alpha-quartz silica, silicon-site arsenic next to silicon-site boron (As$_{\mathrm{Si}}$–B$_{\mathrm{Si}}$), charge +1, spin 1/2, about C1 symmetry, nucleus: O with 2 Si at 1.61 to 1.63 Å, 4.72 Å from the atom with the most spin / hybrid DFT (HSE06) (remark: HSE06, which gave the structure, may spread the hole too far) / principal ¹⁷O hyperfine value (smallest in size): -3.12 MHz / principal ¹⁷O hyperfine value (middle in size): -3.33 MHz / principal ¹⁷O hyperfine value (largest in size): -8.89 MHz / core-polarization part of the isotropic ¹⁷O hyperfine coupling: 1.38 MHz
monoclinic hafnium oxide, hafnium-site iron (Fe$_{\mathrm{Hf}}$), charge -1, spin 5/2, about C1 symmetry, nucleus: O with 1 Fe at 1.97 Å and 2 Hf at 2.05 to 2.11 Å, 1.97 Å from the atom with the most spin / hybrid DFT (HSE06) / principal ¹⁷O hyperfine value (smallest in size): -9.69 MHz / principal ¹⁷O hyperfine value (middle in size): -12.4 MHz / principal ¹⁷O hyperfine value (largest in size): -18.4 MHz / core-polarization part of the isotropic ¹⁷O hyperfine coupling: 3.59 MHz